First-principles data

Ge dangling bond with two Ge and one Si back-bond near the SiO2/Si0.25Ge0.75(001) interface, the Si0.25Ge0.75 relaxed, 0.5 Å into the Si0.25Ge0.75 from interface 2, total charge +1, reaction: Ge-H + H in a bond of the channel → bare Ge + H2 | DFT-r2SCAN (remark: one path at one site in one model; the reactants have a lower arrangement; the same calculation in HSE06 missed its lab check) | energy of the initial state relative to the neutral dangling bond alone, H2 in the gas and a hole at the valence edge of Si0.25Ge0.75: 0.37 eV